First-principles data

Q: What does at 1064 nm, r2SCAN carried to HSE06's gap by Miller's rule give for Pb2NO3F3 in Cm (wavelength: 1064)?
A: The maximum phase-matched d_eff at 1064 nm is 2.00 pm/V, the squared phase-matched non-linear coefficient over refractive index cubed at 1064 nm is 0.69 pm²/V², the powder d_eff (λ = 1064 nm) is 1.71 pm/V and the d_max at 1064 nm for E(2ω) ∥ E(ω) is 2.87 pm/V.

Task: estimate the at 1064 nm, r2SCAN carried to HSE06's gap by Miller's rule result for lead zirconate titanate 50/50 in I4mm (wavelength: 1064).
Answer: maximum phase-matched d_eff at 1064 nm 0.00 pm/V, squared phase-matched non-linear coefficient over refractive index cubed at 1064 nm 0.00 pm²/V², powder d_eff (λ = 1064 nm) 9.97 pm/V and d_max at 1064 nm for E(2ω) ∥ E(ω) 11.79 pm/V

Task: estimate the at 1064 nm, r2SCAN carried to HSE06's gap by Miller's rule result for TlNbV2O8 in Pc (wavelength: 1064).
Answer: maximum phase-matched d_eff at 1064 nm 6.46 pm/V, squared phase-matched non-linear coefficient over refractive index cubed at 1064 nm 4.84 pm²/V², powder d_eff (λ = 1064 nm) 7.96 pm/V and d_max at 1064 nm for E(2ω) ∥ E(ω) 10.44 pm/V

Q: What does at 1064 nm, r2SCAN carried to HSE06's gap by Miller's rule give for RhCaRbH6 in R3m (wavelength: 1064)?
A: The maximum phase-matched d_eff at 1064 nm is 3.31 pm/V, the squared phase-matched non-linear coefficient over refractive index cubed at 1064 nm is 2.01 pm²/V², the powder d_eff (λ = 1064 nm) is 2.58 pm/V and the d_max at 1064 nm for E(2ω) ∥ E(ω) is 3.80 pm/V.

Q: What does at 1064 nm, r2SCAN carried to HSE06's gap by Miller's rule give for Nb2BiLaO8 in C2 (wavelength: 1064)?
A: The maximum phase-matched d_eff at 1064 nm is 4.05 pm/V, the squared phase-matched non-linear coefficient over refractive index cubed at 1064 nm is 1.545 pm²/V², the powder d_eff (λ = 1064 nm) is 5.27 pm/V and the d_max at 1064 nm for E(2ω) ∥ E(ω) is 7.78 pm/V.

Task: estimate the at 1064 nm, r2SCAN carried to HSE06's gap by Miller's rule result for chalcopyrite CaGeN2 (wavelength: 1064).
Answer: maximum phase-matched d_eff at 1064 nm 7.26 pm/V, squared phase-matched non-linear coefficient over refractive index cubed at 1064 nm 4.691 pm²/V², powder d_eff (λ = 1064 nm) 6.15 pm/V and d_max at 1064 nm for E(2ω) ∥ E(ω) 8.41 pm/V

Task: estimate the at 1064 nm, r2SCAN carried to HSE06's gap by Miller's rule result for Pb2CO3F2 in C2 (wavelength: 1064).
Answer: maximum phase-matched d_eff at 1064 nm 4.76 pm/V, squared phase-matched non-linear coefficient over refractive index cubed at 1064 nm 3.29 pm²/V², powder d_eff (λ = 1064 nm) 3.92 pm/V and d_max at 1064 nm for E(2ω) ∥ E(ω) 7.84 pm/V

Q: What does at 1064 nm, r2SCAN carried to HSE06's gap by Miller's rule give for Al2Li2SiS6 in Fdd2 (wavelength: 1064)?
A: The maximum phase-matched d_eff at 1064 nm is 1.18 pm/V, the squared phase-matched non-linear coefficient over refractive index cubed at 1064 nm is 0.17 pm²/V², the powder d_eff (λ = 1064 nm) is 2.41 pm/V and the d_max at 1064 nm for E(2ω) ∥ E(ω) is 4.24 pm/V.

Q: What does at 1064 nm, r2SCAN carried to HSE06's gap by Miller's rule give for PbSnO4H4 in C2 (wavelength: 1064)?
A: The maximum phase-matched d_eff at 1064 nm is 3.59 pm/V, the squared phase-matched non-linear coefficient over refractive index cubed at 1064 nm is 1.72 pm²/V², the powder d_eff (λ = 1064 nm) is 5.30 pm/V and the d_max at 1064 nm for E(2ω) ∥ E(ω) is 8.57 pm/V.

Q: What does at 1064 nm, r2SCAN carried to HSE06's gap by Miller's rule give for K2SiOTe2 in P21 (wavelength: 1064)?
A: The maximum phase-matched d_eff at 1064 nm is 1.89 pm/V, the squared phase-matched non-linear coefficient over refractive index cubed at 1064 nm is 0.54 pm²/V², the powder d_eff (λ = 1064 nm) is 1.65 pm/V and the d_max at 1064 nm for E(2ω) ∥ E(ω) is 2.65 pm/V.

Task: estimate the at 1064 nm, r2SCAN carried to HSE06's gap by Miller's rule result for WGaLaO6 in P312 (wavelength: 1064).
Answer: maximum phase-matched d_eff at 1064 nm 1.24 pm/V, squared phase-matched non-linear coefficient over refractive index cubed at 1064 nm 0.181 pm²/V², powder d_eff (λ = 1064 nm) 1.29 pm/V and d_max at 1064 nm for E(2ω) ∥ E(ω) 1.87 pm/V

Q: What does at 1064 nm, r2SCAN carried to HSE06's gap by Miller's rule give for BN in P-6m2 (wavelength: 1064)?
A: The maximum phase-matched d_eff at 1064 nm is 10.81 pm/V, the squared phase-matched non-linear coefficient over refractive index cubed at 1064 nm is 14.198 pm²/V², the powder d_eff (λ = 1064 nm) is 8.24 pm/V and the d_max at 1064 nm for E(2ω) ∥ E(ω) is 11.94 pm/V.

Task: estimate the at 1064 nm, r2SCAN carried to HSE06's gap by Miller's rule result for LaGaTeO6 in P312 (wavelength: 1064).
Answer: maximum phase-matched d_eff at 1064 nm 0.81 pm/V, squared phase-matched non-linear coefficient over refractive index cubed at 1064 nm 0.102 pm²/V², powder d_eff (λ = 1064 nm) 1.01 pm/V and d_max at 1064 nm for E(2ω) ∥ E(ω) 1.47 pm/V

Q: What does at 1064 nm, r2SCAN carried to HSE06's gap by Miller's rule give for ThPbF6 in P-6m2 (wavelength: 1064)?
A: The maximum phase-matched d_eff at 1064 nm is 0.43 pm/V, the squared phase-matched non-linear coefficient over refractive index cubed at 1064 nm is 0.04 pm²/V², the powder d_eff (λ = 1064 nm) is 1.04 pm/V and the d_max at 1064 nm for E(2ω) ∥ E(ω) is 1.51 pm/V.

Q: What does at 1064 nm, r2SCAN carried to HSE06's gap by Miller's rule give for CdKCsSiS4 in I-4 (wavelength: 1064)?
A: The maximum phase-matched d_eff at 1064 nm is 0.00 pm/V, the squared phase-matched non-linear coefficient over refractive index cubed at 1064 nm is 0.00 pm²/V², the powder d_eff (λ = 1064 nm) is 8.56 pm/V and the d_max at 1064 nm for E(2ω) ∥ E(ω) is 11.70 pm/V.

Task: estimate the at 1064 nm, r2SCAN carried to HSE06's gap by Miller's rule result for ThRb2F6 in P-62m (wavelength: 1064).
Answer: maximum phase-matched d_eff at 1064 nm 0.26 pm/V, squared phase-matched non-linear coefficient over refractive index cubed at 1064 nm 0.02 pm²/V², powder d_eff (λ = 1064 nm) 0.24 pm/V and d_max at 1064 nm for E(2ω) ∥ E(ω) 0.35 pm/V